First-principles data

ZnGeTe3 (Pm, No. 6) by PBE (remark: doubtful: it includes the strain energy of another functional's geometry) -> ΔEf -0.06 eV/atom
Ag2As2S3Te2Se (Cm, No. 8) by PBEsol -> ΔEf 0.05 eV/atom
ZnMn3S4 (Pm-3m, No. 221) by LDA -> ΔEf -0.44 eV/atom
AlGa2Li3O6 (C2/m, No. 12) by PBE+D3(BJ) (remark: doubtful: it includes the strain energy of another functional's geometry) -> ΔEf -2.32 eV/atom
alpha-GeSe by PET-OMAD-S (machine-learned potential) (remark: doubtful: it includes the strain energy of another functional's geometry) -> ΔEf -0.23 eV/atom; vs measured: formation enthalpy = -50.3 kJ/mol (298.15 K, fluorine combustion calorimetry)
SnTaSe4 (P2/m, No. 10) by optB88-vdW -> ΔEf -0.55 eV/atom
GeSi2N4 (P21/m, No. 11) by TPSS (remark: doubtful: it includes the strain energy of another functional's geometry) -> ΔEf -0.76 eV/atom
GaAlO3 (Cc) by PBEsol -> ΔEf -2.40 eV/atom
WMo2VS3O5 (Cm) by rVV10 (remark: doubtful: it includes the strain energy of another functional's geometry) -> ΔEf -1.61 eV/atom
Nb2MoTaHfC5 (Imm2, No. 44) by LAK (remark: doubtful: it includes the strain energy of another functional's geometry) -> ΔEf -0.58 eV/atom
Na2Se3 (Cmc21, No. 36) by PBEsol -> ΔEf -0.65 eV/atom
SiAsPO7 (P21) by PBEsol -> ΔEf -1.97 eV/atom
cubic antiperovskite Ba3NBi by rSCAN (remark: doubtful: it includes the strain energy of another functional's geometry) -> ΔEf -0.90 eV/atom
In2GaSe2S (Cm) by PBE+D3(BJ) -> ΔEf -0.52 eV/atom
MoWS2Se2 (Cm, No. 8) by LDA (remark: doubtful: it includes the strain energy of another functional's geometry) -> ΔEf -0.86 eV/atom
ordered PbS0.8Se0.2 (Immm, No. 71) by PBEsol -> ΔEf -0.56 eV/atom
Au3Bi (Pmmn) by PBEsol -> ΔEf 0.00 eV/atom
NbTaCN (I-4m2, No. 119) by PBEsol -> ΔEf -0.90 eV/atom
Pd4AuAgSn4 (Pm) by LDA -> ΔEf -0.40 eV/atom
Ti4CaSrBa2O12 (I4/mmm, No. 139) by MACE-MPA-0 (machine-learned potential) -> ΔEf -3.23 eV/atom
ZrHf2C3 (P-3m1, No. 164) by PBEsol -> ΔEf -0.98 eV/atom
Mg4SeSTe2 (Pm, No. 6) by LDA -> ΔEf -1.08 eV/atom
MgZn4O5 (C2/m) by r²SCAN -> ΔEf -1.82 eV/atom
Bi3SbTe6 (Pm) by PBE+D3(BJ) -> ΔEf -0.20 eV/atom